First-principles data

- low quartz (SiO2), H interstitial defect paired with a substitutional N impurity at the O site, charge 0, C1 symmetry, local vibrational mode: the highest of 3, mainly a stretch of N-H: RPBE at r²SCAN's lattice harmonic wavenumber 3460 cm^-1
- diamond cubic Si (Fd-3m), Sb on Si's site next to interstitial N, charge +2, Cs symmetry, local vibrational mode: the 2nd highest of 2: r²SCAN harmonic wavenumber 841 cm^-1, harmonic frequency calculated in the 64-atom host supercell with one k-point 854 cm^-1, harmonic vibrational frequency with the defect's ¹⁴N replaced by ¹⁵N 819 cm^-1